Computed values

r2SCAN meta-GGA gives Ba2CuAu3As4 (barium copper gold arsenide) (P-4m2, no. 115) a density of states at the Fermi level with spin-orbit coupling of 0.41 per eV per atom.

r2SCAN meta-GGA predicts that Mg2Ir5SnSi2 (magnesium iridium tin silicide) (P4/mbm, no. 127) has an optical absorption per unit volume of a small spherical particle in water between 400 and 700 nm of 19 μm²/μm³ and an optical absorption per unit volume of a small spherical particle in water between 700 and 1350 nm of 5.2 μm²/μm³.

r2SCAN meta-GGA gives Li4Y3MnSe8 (lithium yttrium manganese selenide) (R-3m, no. 166) a volume per atom of 22 Å³/atom.

r2SCAN meta-GGA gives La2Cu3Ge (lanthanum copper germanide) (Fmmm, no. 69) a volume per atom of 22 Å³/atom.

r2SCAN meta-GGA gives PrIr2B2 (praseodymium iridium boride) (Fddd, no. 70) a shear elastic modulus of 59.1 GPa, an E-modulus of 162 GPa, a Poisson ratio (ν) of 0.37, a density ρ of 12 g/cm^3, a modulus of hydrostatic compression of 202 GPa and an elastic anisotropy index Aᵁ of 1.5.

r2SCAN meta-GGA gives Ca3HfTa3N8 (R-3m) a Vzz at the Ca nucleus of -3.05 ×10²¹ V/m², a η of the EFG at Ca of 0.27, a Ca quadrupolar coupling constant CQ (absolute value) of 3.00 MHz, a highest Ca NQR frequency of 0.639 MHz, a Vzz at the Hf nucleus of 7.43 ×10²¹ V/m² and a η of the EFG at Hf of 0.00.

r2SCAN+rVV10 shifted to the HSE06 gap gives Tl2MnZr2Se6 (thallium manganese zirconium selenide) (C2/m, no. 12) a refractive index n for 589 nm light polarised nearly perpendicular to (010) of 3.22, a refractive index at 589 nm in a direction 52° from the a axis of 3.49 and an index of refraction at 589 nm for light polarized 36° from the c-axis of 3.64.

r2SCAN meta-GGA predicts that TaRu intermetallic (Cmmm, no. 65) has a bare intraband plasma frequency ħω_p of 5.89 eV, a smallest eigenvalue of the unscreened plasma frequency tensor of 5.80 eV, a lowest plasmon frequency of 16.29 eV, a percentage of solar radiation absorbed by an opaque slab of 42 %, a VLT (10 nm film) of 17 % and a hyperbolic bandwidth of 0.00 eV.

r2SCAN+rVV10 gives BiGe2Te4 (Cmcm) an occupation n_6s per Bi atom of 2.0, a centre of gravity of the occupied Bi 6s states with respect to the Fermi energy of -10.99 eV, an occupation n_6p per Bi atom of 2.7, a centre of gravity of the occupied Bi 6p states with respect to the Fermi energy of -3.34 eV, an occupation n_4s per Ge atom of 1.8 and a centre of gravity of the occupied Ge 4s states with respect to the Fermi energy of -7.63 eV.

r2SCAN+U shifted to the HSE06 gap predicts that Fe4OF7 (Cm, no. 8) has a calculated absorption threshold measured from the band-gap energy of 1.24 eV, an absorption threshold for vertical transitions at α = 10 μm⁻¹ of 3.21 eV, a direct optical absorption coefficient α at λ = 589 nm of 0.00 per μm and a limiting efficiency of a 0.5-micrometre-thick solar cell based on the direct absorption spectrum of 1.9 %.

r2SCAN meta-GGA gives TaZn2In intermetallic (P4/mmm, no. 123) a volume per atom of 17 Å³/atom.

r2SCAN+rVV10 predicts that Ga3Bi2 (R-3c) has a maximum ρλ over the transport axes of 20.8 ×10⁻¹⁶ Ω m².

r2SCAN+U gives Pu2ClF4 (R-3m, no. 166) a distance between the nearest plutonium and fluorine atoms of 2.41 Å and a distance between the nearest chlorine and fluorine atoms of 3.14 Å.

r2SCAN+U predicts that TlAcFe2O6 (thallium actinium iron oxide) (Imm2, no. 44) has a conduction-band effective mass of 0.39 m₀.

r2SCAN meta-GGA predicts that UNi2Ge2 (uranium nickel germanide) (I4/mmm, no. 139) has a distance between the nearest nickel and germanium atoms of 2.35 Å and a distance between the nearest uranium and nickel atoms of 3.14 Å.

r2SCAN+rVV10 gives La8Ir3Te4S (R-3m) a B0 of 67 GPa.

r2SCAN meta-GGA gives NiAl5 intermetallic (I4/mcm, no. 140) a hyperbolic bandwidth of 0.00 eV and an avg. Im ε_inter for λ from 800 to 2500 nm of 58.

r2SCAN meta-GGA gives Sc2FeRu5Si2 (P4/mbm) a scandium 3d density of states at the Fermi energy per eV per scandium atom of 0.28, an iron 3d density of states at the Fermi energy per eV per iron atom of 0.27, a ruthenium 4d density of states at the Fermi energy per eV per ruthenium atom of 0.81 and a silicon 3p density of states at the Fermi energy per eV per silicon atom of 0.16.

r2SCAN+rVV10 gives Y2BiSe (R-3m) a shear elastic modulus of 42.7 GPa, an E-modulus of 107 GPa, a Poisson ratio (ν) of 0.25, a density ρ of 7.09 g/cm^3, a modulus of hydrostatic compression of 71.3 GPa and an elastic anisotropy index Aᵁ of 1.3.

r2SCAN meta-GGA gives Ti4VIn3 intermetallic (P4/mmm, no. 123) an occupation n_3d per Ti atom of 2.9, a centre of gravity of the occupied Ti 3d states with respect to the Fermi energy of -1.34 eV, an occupation n_3d per V atom of 4.0, a centre of gravity of the occupied V 3d states with respect to the Fermi energy of -1.17 eV, an occupation n_5s per In atom of 1.1 and a centre of gravity of the occupied In 5s states with respect to the Fermi energy of -6.31 eV.

r2SCAN+rVV10 gives C11H12N2O (P2_1, no. 4) an electron DOS effective mass of 4.8 m₀, a Nc at room temperature of 2.7e+20 cm^-3, a ΔE to next CB of 0.16 eV, a hole mass of 15 m₀, a hole DOS effective mass of 12 m₀ and a NV (300 K) of 1.1e+21 cm^-3.

r2SCAN meta-GGA predicts that Ni8AlGe2 (nickel aluminum germanide) (Immm, no. 71) has an electronic DOS at the Fermi energy of 0.51 per eV per atom.

r2SCAN meta-GGA predicts that La2CuZn2 intermetallic (C2/m, no. 12) has a maximum ρλ over the transport axes of 26.1 ×10⁻¹⁶ Ω m².

r2SCAN meta-GGA gives YSc2Cu intermetallic (Pnma, no. 62) a plasma frequency ωp of 0.95 eV, a vF,rms of 1.20 ×10⁵ m/s, an electrical resistivity times electron MFP of 73.3 ×10⁻¹⁶ Ω m², a lowest Drude plasma frequency of 0.76 eV, an ωp,max of 1.12 eV and a ρ × λ (best axis) of 61.1 ×10⁻¹⁶ Ω m².

r2SCAN meta-GGA predicts that YRh2Ga5 intermetallic (Immm, no. 71) has a mean Bader effective charge QB of Y of 1.75 e, a mean Bader effective charge QB of Rh of -1.19 e and a mean Bader effective charge QB of Ga of 0.13 e.

r2SCAN meta-GGA predicts that Sc2Ni2Bi intermetallic (P4/mbm, no. 127) has a Vzz at the Sc nucleus of 3.79 ×10²¹ V/m², a η of the EFG at Sc of 0.75, a Sc quadrupolar coupling constant CQ (absolute value) of 20.1 MHz, a highest Sc NQR frequency of 4.06 MHz, a Vzz at the Ni nucleus of -5.09 ×10²¹ V/m² and a η of the EFG at Ni of 0.58.

r2SCAN meta-GGA predicts that Sr2ScAu4Ga3 (P-4m2) has a mean Bader effective charge QB of Sr of 1.42 e, a mean Bader effective charge QB of Sc of 1.53 e, a mean Bader effective charge QB of Au of -1.23 e and a mean Bader effective charge QB of Ga of 0.19 e.

r2SCAN+rVV10 shifted to the HSE06 gap predicts that K3NpCl7 (potassium neptunium chloride) (Cm, no. 8) has a refractive index at 589 nm in a direction 7° from the a axis of 1.68, a refractive index n for 589 nm light polarised almost normal to the a–b plane of 1.69 and a refractive index n along [010] at λ = 589 nm of 1.70.

r2SCAN meta-GGA predicts that Ta10Ge7 (tantalum germanide) (P-31m, no. 162) has a real part of the dielectric constant at a wavelength of 633 nm of -1.0 and a dielectric loss factor ε″ at 633 nm wavelength of 23.

r2SCAN meta-GGA gives GdCuSn intermetallic (P6_3mc, no. 186) an electronic DOS at the Fermi energy of 0.11 per eV per atom.

r2SCAN meta-GGA predicts that TmMo2O7F (P2/c, no. 13) has a Vzz at the Mo nucleus of 11.2 ×10²¹ V/m², a η of the EFG at Mo of 0.86, a Mo quadrupolar coupling constant CQ (absolute value) of 5.96 MHz, a highest Mo NQR frequency of 1.61 MHz, a Vzz at the F nucleus of 2.95 ×10²¹ V/m² and a η of the EFG at F of 0.05.

r2SCAN meta-GGA predicts that Y2Ni3IrGa4 intermetallic (P-4m2, no. 115) has an yttrium 4d density of states at the Fermi energy per eV per yttrium atom of 0.78, a nickel 3d density of states at the Fermi energy per eV per nickel atom of 0.54, an iridium 5d density of states at the Fermi energy per eV per iridium atom of 0.37, a gallium 4s density of states at the Fermi energy per eV per gallium atom of 0.048 and a gallium 4p density of states at the Fermi energy per eV per gallium atom of 0.45.